Computed values

SrZnOTe (space group P63mc) | DD-RSH-CAM | computed bandgap: 3.3 eV